First-principles data

According to HSE06, Ti4Lu2O11 (space group C2/c) has a computed bandgap of 4.8 eV. At the r2SCAN level, Nb3GaCN (space group P-3m1) shows a mean atoms-in-molecules (AIM) basin volume for Nb of 12.9 Å³, a mean atoms-in-molecules (AIM) basin volume for Ga of 18.9 Å³, a mean atoms-in-molecules (AIM) basin volume for C of 11.2 Å³ and a mean atoms-in-molecules (AIM) basin volume for N of 10.2 Å³. At the r2SCAN level, DyTm2N3 (space group P-3m1) shows a conduction-band density-of-states effective mass of 0.58 m₀, an effective conduction band density of states (300 K) of 1.1e+19 per cm³, an energy distance from the lowest conduction band to the next of 3.57 eV, an effective mass of holes of 0.48 m₀, a m_h* (DOS) of 1.1 m₀ and an effective valence band density of states (300 K) of 2.9e+19 per cm³. According to r2SCAN+U+rVV10, FeCeBr6 (space group P-31m) has an effective mass of electrons along the crystallographic c axis of 40 m₀.